First-principles data

## Cu2SiS3 (Cc)
B3LYP results
E$_{form}$: -0.6 eV atom⁻¹

## orthorhombic Mg$_{2}$Se$_{4}$Sn (Pnma, orthorhombic)
r²SCAN+rVV10 results
E$_{form}$: -1.0 eV atom⁻¹

## rhombohedral N$_{3}$Y$_{4}$ (R$\bar{3}$m, rhombohedral)
r²SCAN+D4 results
E$_{form}$: -1.7 eV atom⁻¹

## tetragonal CdMgO$_{4}$Pb (P4$_{1}$22, tetragonal)
r2SCAN results
E$_{form}$: -1.7 eV atom⁻¹

## trigonal Al$_{4}$Ga$_{2}$O$_{9}$ (P$\bar{3}$c1, trigonal)
r2SCAN results
E$_{form}$: -2.9 eV atom⁻¹

## trigonal GaGeO$_{3}$ (P$\bar{3}$1m, trigonal)
HSE06 results
E$_{form}$: -1.7 eV atom⁻¹

## orthorhombic Al$_{6}$Fe (Cmcm, orthorhombic)
r2SCAN results
E$_{form}$: -0.1 eV atom⁻¹

## Ba16BeMn7I48 (P-1)
r²SCAN+U+rVV10 results
E$_{form}$: -1.7 eV atom⁻¹

## Cu2HgSnSeS3 (Cm)
r²SCANh results
E$_{form}$: -0.4 eV atom⁻¹

## orthorhombic AlCo$_{2}$Pr$_{2}$ (Immm, orthorhombic)
PBEsol results
E$_{form}$: -0.2 eV atom⁻¹

## monoclinic Al$_{24}$BiN$_{32}$Sc$_{7}$ (Cm, monoclinic), no spin
r²SCANh results
E$_{form}$: -1.5 eV atom⁻¹

## tetragonal CoFe$_{6}$Ge (P4/mmm, tetragonal)
r2SCAN results
E$_{form}$: -0.1 eV atom⁻¹

## monoclinic Al$_{18}$Mn$_{8}$MoNi$_{9}$ (C2/m, monoclinic)
r2SCAN results
E$_{form}$: -0.5 eV atom⁻¹

## trigonal As$_{2}$Se (P$\bar{3}$m1, trigonal)
r²SCAN+D4 results
E$_{form}$: 0.0 eV atom⁻¹

## monoclinic In$_{7}$Se$_{20}$Y (Cm, monoclinic)
r²SCAN+rVV10 results
E$_{form}$: -0.5 eV atom⁻¹

## orthorhombic O$_{32}$RaSr$_{23}$Zr$_{4}$ (Cmmm, orthorhombic)
r2SCAN results
E$_{form}$: -3.1 eV atom⁻¹

## NaGaP (C2/m)
PBEsol results
E$_{form}$: -0.4 eV atom⁻¹

## monoclinic Cu$_{2}$Se$_{2}$SiTe$_{2}$Zn (C2, monoclinic)
r2SCAN results
E$_{form}$: -0.3 eV atom⁻¹

## hexagonal ordered V$_{2}$Ga$_{0.5}$Al$_{0.5}$N (P$\bar{6}$m2, hexagonal)
r2SCAN results
E$_{form}$: -0.9 eV atom⁻¹

## rock-salt CZr (Fm$\bar{3}$m, cubic)
r²SCAN+rVV10 results
E$_{form}$: -1.0 eV atom⁻¹
lab value: formation enthalpy = -197 kJ/mol (fcc metal sublattice, 298 K)

## Ta8Nb8C6F (P3m1), no spin
r2SCAN results
E$_{form}$: -0.5 eV atom⁻¹

## orthorhombic AuNa$_{2}$Sb (Cmcm, orthorhombic)
r²SCAN+rVV10 results
E$_{form}$: -0.5 eV atom⁻¹

## W3Re (Fm-3m)
r2SCAN results
E$_{form}$: 0.0 eV atom⁻¹

## rhombohedral Ca$_{4}$NiO$_{6}$ (R$\bar{3}$c, rhombohedral)
r2SCAN results
E$_{form}$: -2.6 eV atom⁻¹

## MnO$_{3}$Ti-I
r²SCAN+U results
E$_{form}$: -2.8 eV atom⁻¹
lab value: formation enthalpy = -1355.6 kJ/mol, or -2.81 eV/atom (298 K)

## CdSn2As2 (I41/amd)
r²SCAN+rVV10 results
E$_{form}$: -0.1 eV atom⁻¹

## triclinic BBeLiO$_{3}$ (P$\bar{1}$, triclinic)
r²SCAN+rVV10 results
E$_{form}$: -2.7 eV atom⁻¹

## cubic Al$_{2}$CNb$_{3}$ (P4$_{1}$32, cubic)
r2SCAN results
E$_{form}$: -0.6 eV atom⁻¹

## tetragonal La$_{2}$Ni$_{4}$Sb$_{3}$Zn (P$\bar{4}$m2, tetragonal)
r2SCAN results
E$_{form}$: -0.7 eV atom⁻¹

## 4H-Se$_{2}$Sn
vdW-DF-cx results
E$_{form}$: -0.3 eV atom⁻¹
lab value: Se2Sn (P-3m1): formation enthalpy = -124.7 kJ/mol (298 K)

## beta′-Mg$_{9}$Si$_{5}$
r²SCANh results
E$_{form}$: -0.1 eV atom⁻¹

## monoclinic Ga$_{2}$O$_{6}$Sr$_{3}$ (P2$_{1}$/c, monoclinic)
r2SCAN results
E$_{form}$: -2.6 eV atom⁻¹